Simulation summary

At the PET-MAD-S 1.6 (machine-learned potential) level, Si2GeSn [P-4m2] (+0.5% biaxial strain in the (110) plane) shows a strain energy Es of 0.431 meV per atom and a half-trace of the in-plane stress tensor (compression negative) of 0.535 GPa.